low-density amorphous InGaZnO4 (5.24 g/cm³), metal with a share of the trapped electrons at interstitial H (charge -1; with two electrons trapped on metals)
functional: r²SCAN ΔSCF
remark: not checked against measurements; a learned potential made the glass; without the cell's charged background, about 0.2 eV higher per unit of positive charge; some sites may ionize in a larger cell; some sites aren't minima in HSE06; most sites include a lasting rearrangement of the glass; most sites are probably less stable than at charge +1
core-level In 3d binding-energy shift (relative to its element's mean in the defect-free film, mean over 35 sites where that is In): -0.39 eV
core-level In 3d binding-energy shift (relative to its element's mean in the defect-free film, lowest of 35 sites where that is In): -1.25 eV
core-level In 3d binding-energy shift (relative to its element's mean in the defect-free film, highest of 35 sites where that is In): 0.40 eV
core-level In 3d binding-energy shift (relative to its element's mean in the defect-free film, mean over the 20 sites where it's bonded to 3 O): -0.35 eV
core-level In 3d binding-energy shift (relative to its element's mean in the defect-free film, mean over the 13 sites where it's bonded to 4 O): -0.43 eV